[r2SCAN] L21 Ni2HfGa, (110) surface, non-spin-polarized: surface energy γ = 1.80 J/m2
[PBEsol] Ti2GeSi [P21/m, monoclinic]: formation energy per atom = -0.76 eV per atom